First-principles data

With DFT-r2SCAN, we obtain for orthorhombic molybdenum nickel boride (r2SCAN structure, axes a < b < c) a ballistic conductance per area (across the (111) plane) of 0.443 ×10¹⁵ S/m².

With LAK, we obtain for NiPW [P-62m] (r2SCAN structure) a ballistic conductance per area (across the (0001) plane) of 0.459 ×10¹⁵ S/m², a ballistic conductance per area (across the (10-10) plane) of 0.476 ×10¹⁵ S/m², a ballistic conductance per area (across the (11-20) plane) of 0.476 ×10¹⁵ S/m² and a ballistic conductance per area (across the (10-11) plane) of 0.470 ×10¹⁵ S/m².

With DFT-HSE06, we obtain for Tl5Y3 [Cmcm] (r2SCAN structure, axes b < a < c) a ballistic conductance per area (across the (001) plane) of 0.324 ×10¹⁵ S/m², a ballistic conductance per area (across the (100) plane) of 0.335 ×10¹⁵ S/m², a ballistic conductance per area (across the (010) plane) of 0.297 ×10¹⁵ S/m², a ballistic conductance per area (across the (110) plane) of 0.316 ×10¹⁵ S/m², a ballistic conductance per area (across the (101) plane) of 0.316 ×10¹⁵ S/m² and a ballistic conductance per area (across the (011) plane) of 0.316 ×10¹⁵ S/m².

Calculations on Ge4Ir [P3121] (r2SCAN structure) with DFT-PBEsol yield a ballistic conductance per area (across the (0001) plane) of 0.280 ×10¹⁵ S/m², a ballistic conductance per area (across the (10-10) plane) of 0.158 ×10¹⁵ S/m², a ballistic conductance per area (across the (11-20) plane) of 0.156 ×10¹⁵ S/m² and a ballistic conductance per area (across the (10-11) plane) of 0.211 ×10¹⁵ S/m².

Calculations on Sc3Cu4Ge4 [Immm] (r2SCAN structure, axes a < b < c) with DFT-r2SCAN yield a ballistic conductance per area (across the (001) plane) of 0.179 ×10¹⁵ S/m², a ballistic conductance per area (across the (100) plane) of 0.291 ×10¹⁵ S/m², a ballistic conductance per area (across the (010) plane) of 0.252 ×10¹⁵ S/m², a ballistic conductance per area (across the (110) plane) of 0.297 ×10¹⁵ S/m², a ballistic conductance per area (across the (101) plane) of 0.285 ×10¹⁵ S/m² and a ballistic conductance per area (across the (011) plane) of 0.250 ×10¹⁵ S/m².

Calculations on BaGe (barium monogermanide) [Cmcm] (r2SCAN structure, axes c < a < b) with DFT-r2SCAN yield a ballistic conductance per area (across the (001) plane) of 0.141 ×10¹⁵ S/m², a ballistic conductance per area (across the (100) plane) of 0.0965 ×10¹⁵ S/m², a ballistic conductance per area (across the (010) plane) of 0.0449 ×10¹⁵ S/m², a ballistic conductance per area (across the (110) plane) of 0.0933 ×10¹⁵ S/m², a ballistic conductance per area (across the (101) plane) of 0.127 ×10¹⁵ S/m² and a ballistic conductance per area (across the (011) plane) of 0.134 ×10¹⁵ S/m².

With LAK, we obtain for NbNiP [Pnma] (r2SCAN structure, axes b < a < c) a ballistic conductance per area (across the (111) plane) of 0.179 ×10¹⁵ S/m².

Calculations on Br3CsHg [Pm-3m] (r2SCAN structure) with r²SCAN with spin–orbit coupling (remark: without dispersion, so weakly bound layers or chains may lie too far apart) yield a ballistic conductance per area (across the (001) plane) of 0.0520 ×10¹⁵ S/m², a ballistic conductance per area (across the (110) plane) of 0.0581 ×10¹⁵ S/m² and a ballistic conductance per area (across the (111) plane) of 0.0590 ×10¹⁵ S/m².

Calculations on Au5K3Pb [Imma] (r2SCAN structure, axes a < c < b) with r²SCAN with spin–orbit coupling yield a ballistic conductance per area (across the (111) plane) of 0.172 ×10¹⁵ S/m².

Calculations on CuPSr [P63/mmc] (r2SCAN structure) with DFT-PBEsol (remark: it has a gap, or nearly one, in some functional, so may be no metal) yield a ballistic conductance per area (across the (0001) plane) of 0.0352 ×10¹⁵ S/m², a ballistic conductance per area (across the (10-10) plane) of 0.0768 ×10¹⁵ S/m², a ballistic conductance per area (across the (11-20) plane) of 0.0768 ×10¹⁵ S/m² and a ballistic conductance per area (across the (10-11) plane) of 0.0726 ×10¹⁵ S/m².

With LAK, we obtain for epsilon-Cu3Sn [Pmmn] (with the a axis shorter than b) (remark: not checked against measurements) a ballistic conductance per area (across the (111) plane) of 0.779 ×10¹⁵ S/m² and a ballistic conductance per area (mean over all planes) of 0.772 ×10¹⁵ S/m².

With LAK, we obtain for ZrSi2 [Cmcm] (r2SCAN structure, axes c < a < b) a ballistic conductance per area (across the (001) plane) of 0.373 ×10¹⁵ S/m², a ballistic conductance per area (across the (100) plane) of 0.328 ×10¹⁵ S/m², a ballistic conductance per area (across the (010) plane) of 0.204 ×10¹⁵ S/m², a ballistic conductance per area (across the (110) plane) of 0.324 ×10¹⁵ S/m², a ballistic conductance per area (across the (101) plane) of 0.343 ×10¹⁵ S/m² and a ballistic conductance per area (across the (011) plane) of 0.368 ×10¹⁵ S/m².

Calculations on Cu3Al [Pmmn] (with the a axis shorter than b) with LAK (remark: not checked against measurements) yield a ballistic conductance per area (across the (001) plane) of 0.912 ×10¹⁵ S/m², a ballistic conductance per area (across the (100) plane) of 1.06 ×10¹⁵ S/m², a ballistic conductance per area (across the (010) plane) of 0.918 ×10¹⁵ S/m², a ballistic conductance per area (across the (110) plane) of 0.988 ×10¹⁵ S/m², a ballistic conductance per area (across the (101) plane) of 1.00 ×10¹⁵ S/m² and a ballistic conductance per area (across the (011) plane) of 0.937 ×10¹⁵ S/m².

Calculations on half-Heusler BiMgNi with DFT-HSE06 (remark: not checked against measurements) yield a ballistic conductance per area (across the (001) plane) of 0.666 ×10¹⁵ S/m², a ballistic conductance per area (across the (110) plane) of 0.656 ×10¹⁵ S/m², a ballistic conductance per area (across the (111) plane) of 0.684 ×10¹⁵ S/m² and a ballistic conductance per area (mean over all planes) of 0.669 ×10¹⁵ S/m².

With DFT-PBEsol, we obtain for PtScZn [Cmcm] (r2SCAN structure, axes a < c < b) a ballistic conductance per area (across the (001) plane) of 0.563 ×10¹⁵ S/m², a ballistic conductance per area (across the (100) plane) of 0.673 ×10¹⁵ S/m², a ballistic conductance per area (across the (010) plane) of 0.463 ×10¹⁵ S/m², a ballistic conductance per area (across the (110) plane) of 0.652 ×10¹⁵ S/m², a ballistic conductance per area (across the (101) plane) of 0.623 ×10¹⁵ S/m² and a ballistic conductance per area (across the (011) plane) of 0.524 ×10¹⁵ S/m².

With DFT-HSE06, we obtain for pyrite-type copper disulfide (r2SCAN structure) a ballistic conductance per area (across the (001) plane) of 0.540 ×10¹⁵ S/m², a ballistic conductance per area (across the (110) plane) of 0.580 ×10¹⁵ S/m² and a ballistic conductance per area (across the (111) plane) of 0.607 ×10¹⁵ S/m².

Calculations on SSn3Zr5 [P63/mcm] (r2SCAN structure) with LAK yield a ballistic conductance per area (across the (0001) plane) of 0.326 ×10¹⁵ S/m², a ballistic conductance per area (across the (10-10) plane) of 0.184 ×10¹⁵ S/m², a ballistic conductance per area (across the (11-20) plane) of 0.189 ×10¹⁵ S/m² and a ballistic conductance per area (across the (10-11) plane) of 0.288 ×10¹⁵ S/m².

With r²SCAN with spin–orbit coupling, we obtain for Nb4AlC3 [P63/mmc] (r2SCAN structure) a ballistic conductance per area (across the (0001) plane) of 0.224 ×10¹⁵ S/m², a ballistic conductance per area (across the (10-10) plane) of 0.366 ×10¹⁵ S/m², a ballistic conductance per area (across the (11-20) plane) of 0.372 ×10¹⁵ S/m² and a ballistic conductance per area (across the (10-11) plane) of 0.365 ×10¹⁵ S/m².

Calculations on cherepanovite (rhodium monoarsenide) (r2SCAN structure, axes b < a < c) with DFT-PBEsol yield a ballistic conductance per area (across the (001) plane) of 0.444 ×10¹⁵ S/m², a ballistic conductance per area (across the (100) plane) of 0.289 ×10¹⁵ S/m², a ballistic conductance per area (across the (010) plane) of 0.381 ×10¹⁵ S/m², a ballistic conductance per area (across the (110) plane) of 0.367 ×10¹⁵ S/m², a ballistic conductance per area (across the (101) plane) of 0.367 ×10¹⁵ S/m² and a ballistic conductance per area (across the (011) plane) of 0.406 ×10¹⁵ S/m².

Calculations on Co6Ge6Mg [P6/mmm] (r2SCAN structure) with DFT-r2SCAN yield a ballistic conductance per area (across the (0001) plane) of 0.788 ×10¹⁵ S/m², a ballistic conductance per area (across the (10-10) plane) of 0.192 ×10¹⁵ S/m², a ballistic conductance per area (across the (11-20) plane) of 0.196 ×10¹⁵ S/m² and a ballistic conductance per area (across the (10-11) plane) of 0.440 ×10¹⁵ S/m².

Calculations on LaPdSn2 [Cmcm] (r2SCAN structure, axes a < c < b) with DFT-PBEsol yield a ballistic conductance per area (across the (001) plane) of 0.467 ×10¹⁵ S/m², a ballistic conductance per area (across the (100) plane) of 0.431 ×10¹⁵ S/m², a ballistic conductance per area (across the (010) plane) of 0.286 ×10¹⁵ S/m², a ballistic conductance per area (across the (110) plane) of 0.428 ×10¹⁵ S/m², a ballistic conductance per area (across the (101) plane) of 0.437 ×10¹⁵ S/m² and a ballistic conductance per area (across the (011) plane) of 0.460 ×10¹⁵ S/m².

Calculations on Ca3Hg2 [P4/mbm] (r2SCAN structure) with DFT-r2SCAN yield a ballistic conductance per area (across the (001) plane) of 0.454 ×10¹⁵ S/m², a ballistic conductance per area (across the (100) plane) of 0.417 ×10¹⁵ S/m², a ballistic conductance per area (across the (110) plane) of 0.433 ×10¹⁵ S/m², a ballistic conductance per area (across the (101) plane) of 0.478 ×10¹⁵ S/m² and a ballistic conductance per area (across the (111) plane) of 0.487 ×10¹⁵ S/m².

Calculations on antifluorite diiridium phosphide with DFT-r2SCAN (remark: not checked against measurements; the lattice has imaginary phonons at 295 K in one or more functionals) yield a ballistic conductance per area (across the (001) plane) of 0.794 ×10¹⁵ S/m², a ballistic conductance per area (across the (110) plane) of 0.820 ×10¹⁵ S/m², a ballistic conductance per area (across the (111) plane) of 0.841 ×10¹⁵ S/m² and a ballistic conductance per area (mean over all planes) of 0.817 ×10¹⁵ S/m².

With r²SCAN with spin–orbit coupling, we obtain for orthorhombic Ni3Sb (r2SCAN structure, axes a < c < b) a ballistic conductance per area (across the (111) plane) of 0.886 ×10¹⁵ S/m².